{"compound": "Zr2SSe2Te", "space_group": "P3m1, #156", "system": "uniaxially strained by -1% along [1-100]", "method": "PBE+D3(BJ)", "mean atomic volume [Å³ per atom]": 24.6}
{"compound": "B2NP", "space_group": "P-6m2, #187", "system": "external pressure of 4 GPa", "method": "GLLB-SC", "electron effective mass m* [m_0]": 0.09}
{"compound": "W2GeSi", "space_group": "P-6m2", "method": "PBEsol", "enthalpy of formation [eV per atom]": 0.00}
{"compound": "In3GaN4", "space_group": "Pm, #6", "system": "(010) biaxial strain, ε = +2%", "method": "PBEsol", "cell length a [Å]": 8.332, "unit-cell edge length b [Å]": 3.383, "lattice parameter c [Å]": 8.376, "ρ_calc [g cm⁻³]": 6.631, "average nearest-neighbor distance [Å]": 2.079, "min. N–1NN distance [Å]": 1.957}